Simulation summary

formula  space group  case  functional  remark  result
orthorhombic Sr₂CuO₃ (distrontium cuprate)  Immm  Nb at the Cu position, 1 of 5 replaced  DFT-PBEsol  -  near-Fermi-level density of states (DOS, window half-width ≈ 0.4 eV) 0.184 states/eV per atom
V2CSi  P63/mmc  -  optB86b-vdW  -  near-Fermi-level density of states (DOS, window half-width ≈ 0.4 eV) 0.582 states/eV per atom
Hf2ZrNi4Si4  C2/m  -  r2SCAN+rVV10  -  near-Fermi-level density of states (DOS, window half-width ≈ 0.4 eV) 0.345 states/eV per atom
rocksalt tantalum carbide  Fm-3m  -  optPBE-vdW  -  near-Fermi-level density of states (DOS, window half-width ≈ 0.4 eV) 0.328 states/eV per atom
rhombohedral BiNiF₆  R-3  As at the Bi position, 1 of 4 replaced  r2SCAN+rVV10  doubtful: the run may have ended in a false, metastable or unconverged electronic or spin state  near-Fermi-level density of states (DOS, window half-width ≈ 0.4 eV) 0.241 states/eV per atom; spin polarization ratio near the Fermi energy -8.86 %; total spin moment per cell 6.778 Bohr magnetons; highest spin moment of any atom 1.762 Bohr magnetons
trigonal BaCoO₂  P3₁21  -  DFT-PBEsol  -  near-Fermi-level density of states (DOS, window half-width ≈ 0.4 eV) 0.585 states/eV per atom; spin polarization ratio near the Fermi energy -85.22 %; highest spin moment of any atom 2.274 Bohr magnetons
tetragonal AgCu₂I₄  I-4  -  r2SCAN+SOC  -  near-Fermi-level density of states (DOS, window half-width ≈ 0.4 eV) 0.679 states/eV per atom
trigonal Sc₉Ga₃O₂  P-3m1  -  DFT-PBEsol  -  near-Fermi-level density of states (DOS, window half-width ≈ 0.4 eV) 0.828 states/eV per atom
Co2Al5  P63/mmc  Pb substituting for Co (12-fold site), 1 in 8  HISS  -  near-Fermi-level density of states (DOS, window half-width ≈ 0.4 eV) 0.269 states/eV per atom
Heusler NbRu₂Al  -  Zn at the Ru position, 1 of 16 replaced  DFT-PBEsol  -  near-Fermi-level density of states (DOS, window half-width ≈ 0.4 eV) 0.205 states/eV per atom
ZrMoSeTe3  P3m1  neutral Zr-on-Mo antisite, 24-atom cell  r2SCAN+SOC  -  near-Fermi-level density of states (DOS, window half-width ≈ 0.4 eV) 0.542 states/eV per atom
beta-cobalt aluminide  -  Ge at the Al position, 1 of 16 replaced  hybrid DFT (HSE06)  -  near-Fermi-level density of states (DOS, window half-width ≈ 0.4 eV) 0.342 states/eV per atom